First-principles data

According to PBEsol, RhCu3 (Pmmm) (on the lattice of AuCu3) has a DOS near EF (about ±0.2 eV) of 0.984 states/eV per atom, a mean Fermi speed of 2.885 10⁵ m/s, a spin polarization around the Fermi energy of -10.41 % and a maximum local spin moment of 0.226 μ_B.

At the HSE06 level, Mo2Al (I4/mcm) shows a DOS near EF (about ±0.2 eV) of 0.504 states/eV per atom, a modulus of rigidity (Hill average) of 103.1 GPa, a VRH-averaged elastic modulus E of 267.2 GPa, a single-crystal elastic constant C11 of 333.2 GPa, a single-crystal elastic constant C12 of 201.5 GPa and a single-crystal elastic constant C13 of 132.1 GPa.

At the r²SCAN level, CrAg5 (Cmmm) shows a DOS near EF (about ±0.2 eV) of 0.289 states/eV per atom, a spin polarization around the Fermi energy of -10.79 %, a modulus of rigidity (Hill average) of 32.67 GPa, a VRH-averaged elastic modulus E of 88.30 GPa, a maximum local spin moment of 4.138 μ_B and a Poisson's ratio from the Hill-averaged bulk and shear moduli of 0.351.

At the r2SCAN+rVV10 level, NiAl3 (C2/m) (-1% [100] uniaxial strain) shows a DOS near EF (about ±0.2 eV) of 0.451 states/eV per atom and a mean Fermi speed of 6.623 10⁵ m/s.

According to mBEEF, YNiHgSi2 (I-4m2) has a DOS near EF (about ±0.2 eV) of 0.234 states/eV per atom.

At the rev-vdW-DF2 level, Hf2TiS2Se4 (P3m1) shows a DOS near EF (about ±0.2 eV) of 0.128 states/eV per atom.

At the HISS level, TlIrTe2 (P-3m1) shows a DOS near EF (about ±0.2 eV) of 0.120 states/eV per atom, a modulus of rigidity (Hill average) of 29.09 GPa, a VRH-averaged elastic modulus E of 74.98 GPa, a single-crystal elastic constant C11 of 123.8 GPa, a single-crystal elastic constant C12 of 48.38 GPa and a single-crystal elastic constant C13 of 34.01 GPa.

At the PBEsol level, La2Au (P-3m1) (at the lattice parameters of La2Ir) shows a DOS near EF (about ±0.2 eV) of 1.496 states/eV per atom, a free-carrier plasma energy averaged over all directions of 3.634 eV, a free-carrier plasma energy in the c direction of 3.661 eV, a resistivity–mean free path product in the basal plane of 13.94 10⁻¹⁶ Ω m² and a product of resistivity and electron mean free path along the c direction of 13.67 10⁻¹⁶ Ω m².